Q: What does r2SCAN give for substitutional strontium on the tellurium site in α-TeO2 in P41212?
A: The Q_Bader(Sr), q = 0 is 1.68 e and the Q_Bader(Sr), q = -2 is 1.65 e.